First-principles data

1. tetragonal Ti4Rh2Pt2Cu3AgAl4 [I-42m]: HISS+SOC N(E) within ~0.4 eV of E_F 0.401 states/eV per atom
2. V3PtN [Pm-3m]: rMS-RPBEl N(E) within ~0.4 eV of E_F 0.910 states/eV per atom
3. orthorhombic Sr2Zn4Ga3Ge [C222], substitutional In on the Ga site (In_Ga) (4-fold site), 1 of 9 replaced: r²SCAN+SOC N(E) within ~0.4 eV of E_F 0.335 states/eV per atom
4. Zr5Pb3Sb [P63/mcm], neutral Zr vacancy (7-fold site), 36-atom cell: HSE06 N(E) within ~0.4 eV of E_F 0.457 states/eV per atom
5. Zr2Ir2Cu2AlGa [P-4m2]: HSE06 N(E) within ~0.4 eV of E_F 0.509 states/eV per atom
6. orthorhombic Fe2Pt3Ni3 [Pmmm]: SOGGA N(E) within ~0.4 eV of E_F 0.966 states/eV per atom, spin polarization near E_F -52.20 %, maximum local spin moment 3.099 μ_B
7. cubic Fe2CoSn [F-43m], substitutional Pb on the Sn site (Pb_Sn), 1 of 8 replaced: r²SCAN+rVV10 N(E) within ~0.4 eV of E_F 0.700 states/eV per atom, spin polarization near E_F -50.87 %, net spin magnetization integrated over the cell 51.27 μ_B, maximum local spin moment 2.958 μ_B
8. Ta2CuAl5 [P4/mmm], neutral Ta vacancy (next to 12 Al), 32-atom cell: PBEsol N(E) within ~0.4 eV of E_F 0.451 states/eV per atom
9. hexagonal V2RhC [P63/mmc], neutral Rh monovacancy (v_Rh), supercell of 32 atoms: PBEsol N(E) within ~0.4 eV of E_F 0.780 states/eV per atom
10. Ta3W3Mo2 [Amm2]: SOGGA11 N(E) within ~0.4 eV of E_F 0.567 states/eV per atom
11. trigonal Ru2Rh [P3m1], substitutional Pd on the Rh site (Pd_Rh) (site 4 of 4), Pd doping level: 25%: r2SCAN N(E) within ~0.4 eV of E_F 0.987 states/eV per atom
12. K2N2F [P-1], Si substituting for N, 1 in 14: PBEsol N(E) within ~0.4 eV of E_F 0.368 states/eV per atom
13. orthorhombic Au2Ag7InSn2 [Amm2], neutral Ag antisite on the Au site (Ag_Au), supercell of 36 atoms: r2SCAN N(E) within ~0.4 eV of E_F 0.298 states/eV per atom
14. rhombohedral LaZrN2 [R-3m], substitutional C on the N site (C_N), 1 of 14 replaced: r²SCAN+rVV10 N(E) within ~0.4 eV of E_F 0.260 states/eV per atom
15. orthorhombic Mo3Ga3B [Imm2]: PBEsol N(E) within ~0.4 eV of E_F 0.729 states/eV per atom
16. monoclinic Ta7Mo [P2/m], substitutional Nb on the Ta site (Nb_Ta) (site 2 of 4), 1 of 28 replaced: r2SCAN N(E) within ~0.4 eV of E_F 1.156 states/eV per atom
17. tetragonal TaWCr2 [P4/mmm], substitutional Hf on the Ta site (Hf_Ta), Hf doping level: 12.5%: r²SCAN+rVV10 N(E) within ~0.4 eV of E_F 0.642 states/eV per atom
18. TaSi2 [P3112]: r2SCAN N(E) within ~0.4 eV of E_F 0.283 states/eV per atom
19. triclinic Pd5Bi2 [P-1], neutral Pd self-interstitial (Pd_i), supercell of 28 atoms: EV93 N(E) within ~0.4 eV of E_F 0.506 states/eV per atom
20. TaPd14Cu [P4/mmm]: AM05 N(E) within ~0.4 eV of E_F 1.066 states/eV per atom
21. tetragonal ZrAu [P4/nmm]: SOGGA N(E) within ~0.4 eV of E_F 0.560 states/eV per atom
22. orthorhombic TaIrCu2Ni2 [Imm2]: WC N(E) within ~0.4 eV of E_F 0.748 states/eV per atom
23. LaPdSiGe [Amm2]: rev-vdW-DF2 N(E) within ~0.4 eV of E_F 0.408 states/eV per atom
24. triclinic CaSc2Zr3N6 [P-1], substitutional Ti on the Zr site (Ti_Zr) (site 2 of 2), 1 of 9 replaced: vdW-DF2 N(E) within ~0.4 eV of E_F 0.228 states/eV per atom